At the HSE level, a Si self-interstitial in β-silicon nitride (charge +1, spin 1/2, about S6 symmetry, nucleus: N with 3 Si at 1.73 to 1.74 Å, 3.25 Å from the atom with the most spin, mean of 6 alike) shows a nitrogen-14 hyperfine interaction tensor eigenvalue closest to zero of 1.58 MHz, a nitrogen-14 hyperfine interaction tensor eigenvalue with the middle absolute value of 1.61 MHz, a principal ¹⁴N hyperfine coupling constant of largest magnitude of 3.85 MHz and a core contribution to A_iso(¹⁴N) of -0.61 MHz.

According to HSE, N on O's site next to a vacancy of O in Si2N2O (Cmc21) (charge +2, spin 1/2, about Cs symmetry, nucleus: N with 3 Si at 1.71 to 1.73 Å, 2.67 Å from the atom with the most spin, mean of 2 alike) has a nitrogen-14 hyperfine interaction tensor eigenvalue closest to zero of 5.67 MHz, a nitrogen-14 hyperfine interaction tensor eigenvalue with the middle absolute value of 5.78 MHz, a principal ¹⁴N hyperfine coupling constant of largest magnitude of 14.9 MHz and a core contribution to A_iso(¹⁴N) of -2.81 MHz.